| Crystal | Space group | Functional | Formation enthalpy [eV atom⁻¹] |
|---|---|---|---|
| AcCrMoO6 | P312, No. 149 | r2SCAN+U | -2.67 |
| Ba3Ag4In7 | C2/m | r2SCAN meta-GGA | -0.39 |